* KYSn2O6 (space group Amm2), initial space group Cm: LDA (remark: doubtful: it includes the strain energy of another functional's geometry) energy per atom referenced to the Amm2 structure 0.01 meV per atom
* WSTe (space group R3m): PET-OMAD-S (machine-learned potential) (remark: doubtful: it includes the strain energy of another functional's geometry) formation energy per atom -0.4 eV/atom
* BaFCl (space group P4/nmm), fixed BaFBr cell: HSE06@PBE calculated min. direct gap 6.904 eV
* SnS2, 2D form, uniaxially strained by -0.8% along a shortest lattice vector: PBEsol calculated electronic band gap 1.5 eV
* GeSc2SeTe3 (space group Imm2): PBEsol average volume per atom 27 Å³/atom
* KNaTa2S6 (space group P4/mmm): PBEsol average volume per atom 22 Å³/atom
* ScInN2 (space group P3m1): HSE06 calculated min. direct gap 2.632 eV
* cubic HfO2 (space group Fm-3m): PBE static dielectric constant ε0 39; vs experiment: static permittivity = 22 (single crystal, 298 K, stabilized with 15% yttria)